First-principles data

niobium oxyphosphate (space group P2/m); DFT-HSE06; computed minimum vertical gap between the valence and conduction bands: 3.24 eV
MgBeF₄ (space group Cmcm); DFT-r2SCAN; computed minimum vertical gap between the valence and conduction bands: 8.35 eV
LiSbSi₂O₆ (space group C2/c); DFT-HSE06; computed minimum vertical gap between the valence and conduction bands: 4.88 eV
HoZnBiO (space group P4/nmm); DFT-HSE06 (remark: 4f levels left out); computed minimum vertical gap between the valence and conduction bands: 1.02 eV